## bixbyite In2O3, Cd_In center, charge 0, spin 1/2, on the In site with 6 O at a mean 2.19 Å, about C2 symmetry, nucleus: In with 6 O at 2.14 to 2.23 Å, 4.33 Å from the atom with the most spin, mean of 2 alike
r²SCAN on HSE06 geometries results
remark: the isotropic part lacks core polarization
A_iso(¹¹⁵In): -34.0 MHz
anisotropic ¹¹⁵In hyperfine interaction constant b (A∥ = a + 2b): -0.67 MHz

## zincblende InP, H_i center, charge 0, spin 1/2, about C3v symmetry, nucleus: In with 3 P at 2.58 Å, with the most spin
r²SCAN on HSE06 geometries results
remark: this charge is never the stable one; the isotropic part lacks core polarization; in a test radical the isotropic part was over 25% off the all-electron value
A_iso(¹¹⁵In): 3518 MHz
anisotropic ¹¹⁵In hyperfine interaction constant b (A∥ = a + 2b): 109 MHz